DFT results

Compound & Space group & Theory & Elastic-constant Debye temperature TD [K] \\
\hline
tetragonal Ir2GaAl & #123 & DFT (LDA) & 302.8 \\
wolframite-type gallium niobate & - & PET-MAD-S 1.6 (machine-learned potential) & 546.0 \\